AlO4Ta (space group F-43m) (with the lattice vectors of AlVO4) was studied in PBEsol, where its lowest optical phonon at the zone centre (negative if imaginary) equals -215.0 cm⁻¹.

BiPtSc (space group F-43m) was studied in PET-OMAD-S (machine-learned potential), where its formation energy equals -0.96 eV per atom.

N4Ru3W (space group Pmm2) was studied in MS2 (remark: doubtful: it includes the strain energy of another functional's geometry), where its formation energy equals 0.33 eV per atom.

Within PBEsol, AsLiRhY (space group F-43m) (with the lattice vectors of LiYRhSb) (remark: without LO-TO splitting) is found to have a highest zone-center phonon of 302 cm⁻¹.